| formula | symmetry | case | functional | E_strained − E_unstrained [meV atom⁻¹] | mean in-plane normal stress in the tension-positive convention [GPa] |
|---|---|---|---|---|---|
| AlScO3 perovskite | #62 | -2.4% biaxial strain in the (001) plane | PET-MAD-S 1.6 (machine-learned potential) | 15.22 | -11.35 |